Computed values

MAX-phase Ti2AlN, As on the Al site, 1/8 substitution
functional: r²SCAN
near-Fermi-level density of states (DOS, window half-width ≈ 0.4 eV): 0.417 states/eV per atom

BiSb2GaTe6 in Cm, neutral Sb vacancy (site 2 of 2), 30-atom cell
functional: HSE06
near-Fermi-level density of states (DOS, window half-width ≈ 0.4 eV): 0.336 states/eV per atom

BaNi2Al9 in P6/mmm, hexagonal, Zn on the Ni site, 1/4 substitution
functional: r²SCAN
near-Fermi-level density of states (DOS, window half-width ≈ 0.4 eV): 0.388 states/eV per atom

Sc5C in R-3m, rhombohedral
functional: r2SCAN+D3(BJ)-ATM
near-Fermi-level density of states (DOS, window half-width ≈ 0.4 eV): 1.212 states/eV per atom

La2Ni4InGa3 in P-4m2, tetragonal, neutral Ga on the La site, periodic cell with 30 atoms
functional: PBEsol
near-Fermi-level density of states (DOS, window half-width ≈ 0.4 eV): 0.701 states/eV per atom

Ca2Ga2Al5 in P4/mmm, tetragonal
functional: SOGGA
near-Fermi-level density of states (DOS, window half-width ≈ 0.4 eV): 0.329 states/eV per atom

Be12Au in I4/mmm, tetragonal
functional: HSE06
near-Fermi-level density of states (DOS, window half-width ≈ 0.4 eV): 0.197 states/eV per atom

Pd2InS3 in P-3m1, C substituting for S, 1 in 18
functional: r2SCAN+SOC
near-Fermi-level density of states (DOS, window half-width ≈ 0.4 eV): 0.331 states/eV per atom

2H-TaS2 in P63/mmc, hexagonal, Ge on the S site, 1/16 substitution
functional: r2SCAN+rVV10
near-Fermi-level density of states (DOS, window half-width ≈ 0.4 eV): 0.525 states/eV per atom

MnFe8Pd3 in Pmmm
functional: HSE06
near-Fermi-level density of states (DOS, window half-width ≈ 0.4 eV): 0.372 states/eV per atom
spin polarization around the Fermi energy: -38.84 %
max. atomic spin moment ms: 4.044 μ_B

Li4Ti4Pt4Al3Ga in I4mm, tetragonal
functional: HSE06
near-Fermi-level density of states (DOS, window half-width ≈ 0.4 eV): 0.336 states/eV per atom

NbW3Se8 in Imm2, orthorhombic, Sb on the W site (site 1 of 2), 1/6 substitution
functional: r²SCAN
near-Fermi-level density of states (DOS, window half-width ≈ 0.4 eV): 0.205 states/eV per atom

Mg2YAg in Cmcm, orthorhombic, Hf on the Y site, 1/8 substitution
functional: PBEsol
near-Fermi-level density of states (DOS, window half-width ≈ 0.4 eV): 0.640 states/eV per atom

WMo2C3 in P-62m, hexagonal, Ge on the C site, 1/18 substitution
functional: r²SCAN
near-Fermi-level density of states (DOS, window half-width ≈ 0.4 eV): 0.220 states/eV per atom

IrRh6Zn in P4/mmm, tetragonal, Ag on the Rh site (next to 4 Ir and 8 Rh), 1/24 substitution
functional: LDA
near-Fermi-level density of states (DOS, window half-width ≈ 0.4 eV): 1.075 states/eV per atom

Ag6Cu in I4/mmm, tetragonal, neutral vacancy on the Ag sublattice (site 2 of 3), periodic cell with 35 atoms
functional: SOGGA11
near-Fermi-level density of states (DOS, window half-width ≈ 0.4 eV): 0.275 states/eV per atom